PET-OMAD-S (machine-learned potential) run on Au2HgSiSe4 (Pmn21) finished: bulk modulus = 36 GPa